Calculated properties

wurtzite gallium mononitride in P6_3mc, iron-zinc pair (Fe_Ga–Zn_Ga), charge state 0, total spin 2, approximate point group C1; HSE06; spin population summed over all Fe atoms 3.84 electrons; spin population summed over all Ga atoms 0.12 electrons; spin population summed over all N atoms 0.05 electrons; spin population summed over all Zn atoms -0.01 electrons
monoclinic gallium sesquioxide, iron-zinc pair (Fe_Ga–Zn_Ga), S = 3/2 center of charge +1 and roughly C1 symmetry, on one Ga site coordinated by 4 O at 1.84 Å on average and another by 6 O at 2.00 Å on average; DD-PBE0 on HSE06 geometries (remark: the ground state is unsure); spin population summed over all Fe atoms 2.80 electrons; spin population summed over all Ga atoms 0.03 electrons; spin population summed over all O atoms 0.17 electrons; spin population summed over all Zn atoms 0.01 electrons
zinc-blende indium monophosphide in F-43m, iron on the indium site, net charge -1, electron spin 2, approximately tetragonal D_2d symmetry; r2SCAN on HSE06 geometries; spin population summed over all Fe atoms 3.51 electrons; spin population summed over all In atoms 0.16 electrons; spin population summed over all P atoms 0.33 electrons
cubic magnesium monoxide in Fm-3m, iron on the magnesium site, q = +1, S = 5/2, near-Oh symmetry; HSE06; spin population summed over all Fe atoms 4.27 electrons; spin population summed over all Mg atoms 0.02 electrons; spin population summed over all O atoms 0.71 electrons